Simulation summary

With r2SCAN+U with independent particles and HSE06's gap, we obtain for Ba3Ru2O9 (space group C2/c, #15) (gap: HSE06, wavelength: 589, thickness: 30) a spread of the onset of absorption between polarisations of 0.04 eV, an absorption coefficient at 589 nm of 19.00 per μm, a limiting solar efficiency of a film 30 nm thick of 10.4 % and an electronic permittivity by independent particles of 6.01.
Calculations on CuMnVO4 (space group Cmcm, #63) with r2SCAN+U with independent particles and r2SCAN+U's gap yield a spread of the onset of absorption between polarisations of 0.11 eV, an electronic permittivity by independent particles of 6.16, an absorption coefficient at 589 nm of 11.68 per μm and a limiting solar efficiency of a film 50 nm thick of 15.5 %.
Calculations on SrAlSiN3 (space group Cc, #9) (gap: HSE06, wavelength: 589, thickness: 500) with r2SCAN with independent particles and HSE06's gap yield a spread of the onset of absorption between polarisations of 0.13 eV, an absorption coefficient at 589 nm of 0.00 per μm, a limiting solar efficiency of a film 500 nm thick of 0.0 %, an electronic permittivity by independent particles of 4.31 and a Abbe number of 34.3.
With r2SCAN with independent particles and HSE06's gap, we obtain for Th3N4 (space group R-3m) a spread of the onset of absorption between polarisations of 0.06 eV, an electronic permittivity by independent particles of 7.38, a limiting solar efficiency of a film 500 nm thick of 3.2 % and an absorption coefficient at 589 nm of 0.00 per μm.
With r2SCAN with independent particles and r2SCANh's gap, we obtain for ZnInGaTe4 (space group I-4) (gap: own, wavelength: 589, thickness: 500) a spread of the onset of absorption between polarisations of 0.05 eV, an absorption coefficient at 589 nm of 2.20 per μm, a limiting solar efficiency of a film 500 nm thick of 22.0 % and an electronic permittivity by independent particles of 8.33.
Calculations on SrCaGe (space group Pnma, #62) with r2SCAN with independent particles and HSE06's gap yield a spread of the onset of absorption between polarisations of 0.73 eV, an electronic permittivity by independent particles of 12.62, a limiting solar efficiency of a film 500 nm thick of 26.7 % and an absorption coefficient at 589 nm of 54.64 per μm.
With r2SCAN+U with independent particles and r2SCAN+U's gap, we obtain for Ti2V4O9 (space group P-3c1, #165) (gap: own, wavelength: 1200, thickness: 50) a spread of the onset of absorption between polarisations of 0.13 eV, an absorption coefficient at 1200 nm of 4.83 per μm, a limiting solar efficiency of a film 50 nm thick of 23.8 % and an electronic permittivity by independent particles of 9.67.
With r2SCAN with independent particles and r2SCANh's gap, we obtain for Ag2HgSiSeS3 (space group Cm, #8) (gap: own, wavelength: 589, thickness: 500) a spread of the onset of absorption between polarisations of 0.39 eV, an absorption coefficient at 589 nm of 4.11 per μm, a limiting solar efficiency of a film 500 nm thick of 23.7 % and an electronic permittivity by independent particles of 6.74.
Calculations on BaSrLuBiO6 (space group Pc, #7) (gap: HSE06, wavelength: 302, thickness: 500) with r2SCAN with independent particles and HSE06's gap yield a spread of the onset of absorption between polarisations of 0.04 eV, an absorption coefficient at 302 nm of 13.81 per μm, a limiting solar efficiency of a film 500 nm thick of 0.6 %, an electronic permittivity by independent particles of 4.19 and a Abbe number of 19.9.
Calculations on Ag2SnSeS2 (space group Cmc21) (gap: HSE06, wavelength: 589, thickness: 500) with r2SCAN with independent particles and HSE06's gap yield a spread of the onset of absorption between polarisations of 0.20 eV, an absorption coefficient at 589 nm of 12.75 per μm, a limiting solar efficiency of a film 500 nm thick of 31.0 % and an electronic permittivity by independent particles of 7.62.
Calculations on Sc3VO6 (space group R-3, #148) with r2SCAN+U with independent particles and r2SCAN+U's gap yield a spread of the onset of absorption between polarisations of 0.02 eV, an electronic permittivity by independent particles of 4.62, an absorption coefficient at 589 nm of 0.09 per μm and a limiting solar efficiency of a film 50 nm thick of 1.6 %.
Calculations on Mg9V10O24 (space group P-1, #2) with r2SCAN+U with independent particles and r2SCAN+U's gap yield a spread of the onset of absorption between polarisations of 0.22 eV, an electronic permittivity by independent particles of 4.62, an absorption coefficient at 589 nm of 5.03 per μm and a limiting solar efficiency of a film 30 nm thick of 2.5 %.